Simulation summary

Q: What does PBE+D3(BJ) give for 2H-WSe₂ (space group P6₃/mmc) (ε_biax = +4.5% in the (0001) plane, all other strains zero)?
A: The energy relative to the unstrained cell is 53.72 meV/atom and the mean in-plane stress, positive in tension is 8.903 GPa.

Task: estimate the PBE+D3(BJ) result for 1T-NbS₂.
Answer: density of states within about 0.2 eV of the Fermi level 0.546 states/eV per atom and mean Fermi velocity 4.807 10⁵ m/s

Q: What does DFT (LDA) give for monoclinic Ge₄S₂SeTe (space group Pm) ((001) in-plane biaxial strain of +1%)?
A: The hole mass (harmonic mean over directions) is 0.273 m_e and the mean in-plane stress, positive in tension is 1.058 GPa.

Q: What does DFT-PBEsol give for tetragonal Ni₂KSe₂ (space group I4/mmm) ((001) in-plane biaxial strain of -1%)?
A: The density of states within about 0.2 eV of the Fermi level is 1.107 states/eV per atom, the energy relative to the unstrained cell is 0.830 meV/atom and the mean in-plane stress, positive in tension is -0.679 GPa.

Q: What does DFT (r2SCAN) give for Ge7Si (space group P3m1) (remark: without LO-TO splitting)?
A: The highest zone-center phonon frequency is 395 cm⁻¹.

Task: estimate the PBE+D4 result for orthorhombic Zn₂CdMgO₄ (space group Amm2).
Answer: volume 13.8 Å³ per atom

Q: What does DFT-PBEsol give for monoclinic TaTiSi₂ (space group Pm) (at p = 7.5 GPa)?
A: The density of states within about 0.4 eV of the Fermi level is 0.527 states/eV per atom.

Task: estimate the optB88-vdW result for RuCo (space group R-3m) (on the lattice of RuIr).
Answer: density of states within about 0.2 eV of the Fermi level 1.856 states/eV per atom, mean Fermi velocity 3.235 10⁵ m/s, spin polarisation near the Fermi level -19.23 % and largest spin moment on one atom 1.504 μB

Task: estimate the DFT (r2SCAN) result for tetragonal Al₃Zr (at p = 15 GPa).
Answer: density of states within about 0.2 eV of the Fermi level 0.237 states/eV per atom

Task: estimate the DFT-PBE result for cubic V₄TaSc (space group F4̄3m).
Answer: lattice constant a 7.249 Å, density 7.492 g/cm³ and mean distance to the nearest neighbour 2.706 Å

Task: estimate the GFN1-xTB (tight binding) result for orthorhombic GeSi₅ (space group Imm2) (at p = 2 GPa).
Answer: lowest optical phonon at the zone centre (negative if imaginary) 96.66 cm⁻¹

Q: What does PBE0@PBE give for Ba2LaTaS6 (space group Fm-3m) (at 4 GPa)?
A: The computed smallest direct gap is 2.159 eV.

Task: estimate the DFT-PBE result for orthorhombic Zn₂MgO₃ (space group Imm2) (+1% [010] uniaxial strain).
Answer: energy relative to the unstrained cell 0.398 meV/atom and uniaxial stress, positive in tension 1.126 GPa

Task: estimate the DFT-PBEsol result for hexagonal Mo₃TaS₈ (space group P6̄m2) ((0001) in-plane biaxial strain of +4.5%).
Answer: density of states within about 0.4 eV of the Fermi level 0.201 states/eV per atom

Q: What does PET-OMat-S (machine-learned potential) give for tetragonal In₄PAs₃ (space group I4̄2m)?
A: The bulk modulus is 50 GPa.

Task: estimate the PET-MAD-S 1.6 (machine-learned potential) result for tetragonal ReCrO₆ (space group P4/mmm).
Answer: volume 12.4 Å³ per atom

Q: What does optB88-vdW give for monoclinic GeSi₃C₆ (space group Cm) ((010) in-plane biaxial strain of -2.4%)?
A: The density of states within about 0.2 eV of the Fermi level is 0.072 states/eV per atom.

Task: estimate the PET-OMAD-S (machine-learned potential) result for SnPbZrTiO6 (space group Imm2) (+1.2% biaxial strain in the (001) plane).
Answer: energy relative to the unstrained cell 2.112 meV/atom and mean in-plane stress, positive in tension 2.235 GPa

Q: What does DFT (r2SCAN) give for orthorhombic VHfO₄ (space group Cmmm) (+2.25% [001] uniaxial strain)?
A: The net magnetic moment is 0.17 μB per atom.

Q: What does DFT-PBEsol give for trigonal ZnCdSe₂ (space group P3m1)?
A: The formation energy is -0.59 eV per atom.

Q: What does DFT-PBEsol give for hexagonal Ni₂PAs (space group P6̄m2) (remark: without LO-TO splitting)?
A: The highest zone-center phonon frequency is 313 cm⁻¹.

Task: estimate the DFT-PBE result for orthorhombic CoMnB₂ (space group Amm2).
Answer: formation energy -0.40 eV per atom

Q: What does DFT-PBEsol give for CoMnSSe (space group R3m)?
A: The density of states within about 0.4 eV of the Fermi level is 0.669 states/eV per atom, the spin polarisation near the Fermi level is -15.52 % and the largest spin moment on one atom is 3.426 μB.

Task: estimate the DFT-PBEsol result for CSi5N8 (space group I-4).
Answer: density 3.513 g/cm³, mean distance to the nearest neighbour 1.646 Å, lattice constant a 6.370 Å, lattice constant c 6.162 Å and mean distance from the C site to its 4 nearest neighbours 1.531 Å

Task: estimate the DFT-PBE result for rhombohedral Ni₃CoSi₄ (space group R3) ((0001) in-plane biaxial strain of -3%).
Answer: lattice constant a 6.170 Å, lattice constant c 7.957 Å, density 6.597 g/cm³, mean distance to the nearest neighbour 2.328 Å, shortest distance from Ni to its first shell of neighbours 2.319 Å and longest distance from Ni to its first shell of neighbours 2.830 Å

Q: What does DFT-PBEsol give for tetragonal CrRb₃H₆ (space group I4/mmm)?
A: The volume is 16.7 Å³ per atom.

Q: What does SevenNet-0 (machine-learned potential) give for orthorhombic Ga₃PAsSb (space group Imm2)?
A: The lowest optical phonon at the zone centre (negative if imaginary) is 61.57 cm⁻¹.

Task: estimate the DFT-PBE result for rhombohedral GaIn₂Sc₃N₆ (space group R3) (remark: without LO-TO splitting).
Answer: highest zone-center phonon frequency 599 cm⁻¹

Q: What does DFT-PBE give for orthorhombic NiFe₄ (space group Fmmm) (remark: doubtful: it includes the strain energy of another functional's geometry)?
A: The formation energy is 0.03 eV per atom.

Q: What does DFT (r2SCAN) give for rhombohedral AlInN₂ (space group R3̄m)?
A: The lowest optical phonon at the zone centre (negative if imaginary) is 112.3 cm⁻¹.

Q: What does DFT (r2SCAN) give for orthorhombic Fe₃MnGe₈ (space group C222)?
A: The density of states within about 0.4 eV of the Fermi level is 0.386 states/eV per atom, the spin polarisation near the Fermi level is -17.14 % and the largest spin moment on one atom is 1.705 μB.

Task: estimate the MACE-MPA-0 (machine-learned potential) result for tetragonal LaB₅C (space group P4mm).
Answer: lowest optical phonon at the zone centre (negative if imaginary) 161.4 cm⁻¹